{"compound": "HgO2 (mercuric peroxide)", "space_group": "Pa-3", "method": "DFT (r2SCAN)", "lowest zone-center optical phonon frequency (negative if imaginary) [cm-1]": 40.01}
{"compound": "Ca3Zn3BiSb2H3", "space_group": "R3", "method": "DFT-PBEsol", "lowest zone-center optical phonon frequency (negative if imaginary) [cm-1]": 59.44, "mean high-frequency relative permittivity": 13.41, "directionally averaged long-wavelength refractive index": 3.662}
{"compound": "orthorhombic bismuth metasilicate", "space_group": "Cmc2_1", "system": "-1.5% biaxial strain in the (100) plane", "method": "DFT (r2SCAN)", "lowest zone-center optical phonon frequency (negative if imaginary) [cm-1]": 54.89, "mean high-frequency relative permittivity": 4.585, "directionally averaged long-wavelength refractive index": 2.141}
{"compound": "beta-HfNBr", "space_group": "R-3m", "method": "DFT (LDA)", "lowest zone-center optical phonon frequency (negative if imaginary) [cm-1]": 83.63}
{"compound": "NaAgYInI6", "space_group": "R3", "system": "-1% biaxial strain in the (0001) plane", "method": "DFT (r2SCAN)", "lowest zone-center optical phonon frequency (negative if imaginary) [cm-1]": 29.88}
{"compound": "infinite-layer CaCuO2", "system": "+2% uniaxial strain along [100], other dimensions held", "method": "hybrid DFT (HSE06)", "lowest zone-center optical phonon frequency (negative if imaginary) [cm-1]": 152.6}
{"compound": "TaNi2Si2", "space_group": "I4/mmm", "system": "at 10 GPa", "method": "DFT (r2SCAN)", "lowest zone-center optical phonon frequency (negative if imaginary) [cm-1]": 152.0}
{"compound": "InGa2As3", "space_group": "P6_3mc", "method": "DFT-PBEsol", "lowest zone-center optical phonon frequency (negative if imaginary) [cm-1]": 30.97, "directionally averaged lattice thermal conductivity κL at 300 K [W/m·K]": 14.89, "basal-plane (⊥ c) lattice thermal conductivity at T = 300 K [W/m·K]": 16.64, "directionally averaged lattice thermal conductivity at 300 K without isotope scattering [W/m·K]": 15.01}
{"compound": "In2B2AsP3", "space_group": "P3m1", "method": "DFT-PBEsol", "lowest zone-center optical phonon frequency (negative if imaginary) [cm-1]": -38.35}
{"compound": "ScTe", "space_group": "P63/mmc", "system": "at 1.5 GPa", "method": "DFT (r2SCAN)", "lowest zone-center optical phonon frequency (negative if imaginary) [cm-1]": 77.81}
{"compound": "TaMnIrAl", "space_group": "F-43m", "system": "+1.5% uniaxial strain along [111]", "method": "DFT-PBEsol", "lowest zone-center optical phonon frequency (negative if imaginary) [cm-1]": 165.5}
{"compound": "NaLiAgP", "space_group": "F-43m", "method": "PET-MAD-S 1.6 (machine-learned potential)", "lowest zone-center optical phonon frequency (negative if imaginary) [cm-1]": 118.5}
{"compound": "L12 ZrRh3", "system": "+3.6% biaxial strain in the (111) plane, other dimensions held", "method": "HSE03", "lowest zone-center optical phonon frequency (negative if imaginary) [cm-1]": 127.9}
{"compound": "Cr2Mn3Al", "space_group": "P4/mmm", "system": "-1.5% biaxial strain in the (001) plane", "method": "DFT (r2SCAN)", "lowest zone-center optical phonon frequency (negative if imaginary) [cm-1]": 140.5}
{"compound": "YSc2In2N5", "space_group": "R-3m", "method": "PET-OMAD-S+D3(BJ) (machine-learned potential)", "lowest zone-center optical phonon frequency (negative if imaginary) [cm-1]": 86.47, "directionally averaged lattice thermal conductivity κL at 300 K [W/m·K]": 10.62, "basal-plane (⊥ c) lattice thermal conductivity at T = 300 K [W/m·K]": 11.92, "c-axis κ_lat at 300 K [W/m·K]": 8.038, "directionally averaged lattice thermal conductivity at 300 K without isotope scattering [W/m·K]": 10.63}
{"compound": "GaAl4As4P", "space_group": "I-4m2", "method": "PET-OMat-S (machine-learned potential)", "lowest zone-center optical phonon frequency (negative if imaginary) [cm-1]": 67.94, "directionally averaged lattice thermal conductivity κL at 300 K [W/m·K]": 29.73, "basal-plane (⊥ c) lattice thermal conductivity at T = 300 K [W/m·K]": 35.49, "directionally averaged lattice thermal conductivity at 300 K without isotope scattering [W/m·K]": 29.92}